First-principles data

monoclinic KMnPaSe₄ (P2₁/m) | r2SCAN+rVV10 | Mn-site μ_spin magnitude (incl. SOC): 3.96 Bohr magnetons | Pa-site μ_spin magnitude (incl. SOC): 0.16 Bohr magnetons